{"formula": "Mn at the (11-24)[1-100] symmetric tilt grain boundary in hcp Ru", "case": "one solute atom per 0.65 nm²", "xc": "PBEsol", "remark": "the same calculation in r2SCAN missed its lab check", "lowest segregation energy, referenced to a substitutional site in bulk Ru (negative values favour segregation) [eV]": 0.01}